Calculated properties

- AlAgYLa (space group P4mm, no. 99), in the unit cell of LaYAgZn: PBEsol theoretical VBM–CBM gap 0.00 eV
- Ir7Rh (space group Fm-3m, no. 225): PET-OMat-S (machine-learned potential) lowest zone-center optical phonon frequency (negative if imaginary) 102.8 1/cm